Calculated properties

r²SCAN+rVV10, harmonic gives tetragonal LiSn2Te3 (P4/mmm, No. 123) a frequency of the lowest-lying optic mode at the Brillouin-zone centre (r²SCAN, imaginary taken as negative) of -21 cm-1, a r2SCAN frequency of the highest-lying Γ phonon before the LO-TO correction of 240 cm-1, a softest cell-doubling zone-boundary phonon in r2SCAN (imaginary frequencies given as negative) of -21 cm-1, a phonon ω_min (r2SCAN, negative if imaginary, else 0) of -21 cm-1 and an ω_max (r2SCAN) of 247 cm-1.
r²SCAN, harmonic gives rhombohedral Si5O(AsO4)6 (R-3, No. 148) a frequency of the lowest-lying optic mode at the Brillouin-zone centre (r²SCAN, imaginary taken as negative) of 92 cm-1, a r2SCAN frequency of the highest-lying Γ phonon before the LO-TO correction of 1176 cm-1, a softest cell-doubling zone-boundary phonon in r2SCAN (imaginary frequencies given as negative) of 55 cm-1, a phonon ω_min (r2SCAN, negative if imaginary, else 0) of 0 cm-1, an ω_max (r2SCAN) of 1197 cm-1 and a mode-averaged phonon frequency ω_avg from the r2SCAN meta-GGA of 495 cm-1.
r²SCAN, harmonic predicts that hexagonal Ni2Si (P-62m, No. 189) has a frequency of the lowest-lying optic mode at the Brillouin-zone centre (r²SCAN, imaginary taken as negative) of 150 cm-1, a r2SCAN frequency of the highest-lying Γ phonon before the LO-TO correction of 412 cm-1, a softest cell-doubling zone-boundary phonon in r2SCAN (imaginary frequencies given as negative) of 91 cm-1, a phonon ω_min (r2SCAN, negative if imaginary, else 0) of 0 cm-1, an ω_max (r2SCAN) of 429 cm-1 and a mode-averaged phonon frequency ω_avg from the r2SCAN meta-GGA of 242 cm-1.
r²SCAN, harmonic predicts that tetragonal SrRuH8 (I4mm, No. 107) has a frequency of the lowest-lying optic mode at the Brillouin-zone centre (r²SCAN, imaginary taken as negative) of -89 cm-1, a r2SCAN frequency of the highest-lying Γ phonon before the LO-TO correction of 2077 cm-1, a softest cell-doubling zone-boundary phonon in r2SCAN (imaginary frequencies given as negative) of -167 cm-1, a phonon ω_min (r2SCAN, negative if imaginary, else 0) of -167 cm-1 and an ω_max (r2SCAN) of 2078 cm-1.
r²SCAN+rVV10, harmonic gives cubic RuTeS (P2_13, No. 198) a frequency of the lowest-lying optic mode at the Brillouin-zone centre (r²SCAN, imaginary taken as negative) of 123 cm-1, a r2SCAN frequency of the highest-lying Γ phonon before the LO-TO correction of 354 cm-1, a softest cell-doubling zone-boundary phonon in r2SCAN (imaginary frequencies given as negative) of 83 cm-1, a phonon ω_min (r2SCAN, negative if imaginary, else 0) of 0 cm-1, an ω_max (r2SCAN) of 360 cm-1 and a mode-averaged phonon frequency ω_avg from the r2SCAN meta-GGA of 227 cm-1.
r²SCAN, harmonic gives monoclinic Cd11Zn4AlPTe15 (Cm, No. 8) (element: P) a frequency of the lowest-lying optic mode at the Brillouin-zone centre (r²SCAN, imaginary taken as negative) of 34 cm-1, a r2SCAN frequency of the highest-lying Γ phonon before the LO-TO correction of 340 cm-1, a softest cell-doubling zone-boundary phonon in r2SCAN (imaginary frequencies given as negative) of 30 cm-1, a phonon ω_min (r2SCAN, negative if imaginary, else 0) of 0 cm-1, an ω_max (r2SCAN) of 342 cm-1 and a mode-averaged phonon frequency ω_avg from the r2SCAN meta-GGA of 116 cm-1.
r²SCAN+rVV10, harmonic predicts that tetragonal CsCdAs (P4/nmm, No. 129) has a frequency of the lowest-lying optic mode at the Brillouin-zone centre (r²SCAN, imaginary taken as negative) of 55 cm-1, a r2SCAN frequency of the highest-lying Γ phonon before the LO-TO correction of 171 cm-1, a softest cell-doubling zone-boundary phonon in r2SCAN (imaginary frequencies given as negative) of 20 cm-1, a phonon ω_min (r2SCAN, negative if imaginary, else 0) of 0 cm-1, an ω_max (r2SCAN) of 183 cm-1 and a mode-averaged phonon frequency ω_avg from the r2SCAN meta-GGA of 94 cm-1.
r²SCAN, harmonic predicts that BaGe2 (P4332) has a frequency of the lowest-lying optic mode at the Brillouin-zone centre (r²SCAN, imaginary taken as negative) of 36 cm-1, a r2SCAN frequency of the highest-lying Γ phonon before the LO-TO correction of 208 cm-1, a softest cell-doubling zone-boundary phonon in r2SCAN (imaginary frequencies given as negative) of 42 cm-1, a phonon ω_min (r2SCAN, negative if imaginary, else 0) of 0 cm-1, an ω_max (r2SCAN) of 212 cm-1 and a mode-averaged phonon frequency ω_avg from the r2SCAN meta-GGA of 119 cm-1.
r²SCAN, harmonic gives cubic Ir3Sn7 (Im-3m, No. 229) a frequency of the lowest-lying optic mode at the Brillouin-zone centre (r²SCAN, imaginary taken as negative) of 58 cm-1, a r2SCAN frequency of the highest-lying Γ phonon before the LO-TO correction of 229 cm-1, a softest cell-doubling zone-boundary phonon in r2SCAN (imaginary frequencies given as negative) of 56 cm-1, a phonon ω_min (r2SCAN, negative if imaginary, else 0) of 0 cm-1, an ω_max (r2SCAN) of 229 cm-1 and a mode-averaged phonon frequency ω_avg from the r2SCAN meta-GGA of 129 cm-1.
r²SCAN, harmonic gives TcSi2 (I4/mmm) a frequency of the lowest-lying optic mode at the Brillouin-zone centre (r²SCAN, imaginary taken as negative) of 257 cm-1, a r2SCAN frequency of the highest-lying Γ phonon before the LO-TO correction of 428 cm-1, a softest cell-doubling zone-boundary phonon in r2SCAN (imaginary frequencies given as negative) of -104 cm-1, a phonon ω_min (r2SCAN, negative if imaginary, else 0) of -104 cm-1 and an ω_max (r2SCAN) of 428 cm-1.
r²SCAN, harmonic gives orthorhombic ScRh3Ge2 (Imma, No. 74) a frequency of the lowest-lying optic mode at the Brillouin-zone centre (r²SCAN, imaginary taken as negative) of 38 cm-1, a r2SCAN frequency of the highest-lying Γ phonon before the LO-TO correction of 308 cm-1, a softest cell-doubling zone-boundary phonon in r2SCAN (imaginary frequencies given as negative) of -20 cm-1, a phonon ω_min (r2SCAN, negative if imaginary, else 0) of -20 cm-1 and an ω_max (r2SCAN) of 329 cm-1.
r²SCAN, harmonic gives Co2HfGe (Fm-3m) a frequency of the lowest-lying optic mode at the Brillouin-zone centre (r²SCAN, imaginary taken as negative) of 182 cm-1, a r2SCAN frequency of the highest-lying Γ phonon before the LO-TO correction of 213 cm-1, a softest cell-doubling zone-boundary phonon in r2SCAN (imaginary frequencies given as negative) of 95 cm-1, a phonon ω_min (r2SCAN, negative if imaginary, else 0) of 0 cm-1, an ω_max (r2SCAN) of 231 cm-1 and a mode-averaged phonon frequency ω_avg from the r2SCAN meta-GGA of 175 cm-1.